DFT results

[HSE06 on r2SCAN geometries] a-InGaZnO₄ (cooling rate 3 K/ps), H atom (neighbours Zn at 1.64 Å (which has 3 O), In at 2.06 Å (4 O); nearest O at 2.71 and 2.75 Å) at an O vacancy holding one H (charge +1; as H on metal; the missing O was bonded to 1 In, 1 Ga and 2 Zn; nearest metals Zn at 1.8 Å, In at 2.2 Å, Zn at 2.3 Å, Zn at 3.0 Å and Ga at 3.1 Å) (remark: such values missed their lab check, which had only other elements; a learned potential made the glass): C_Q(²H) = 0.052 MHz, electric field gradient asymmetry parameter = 0.52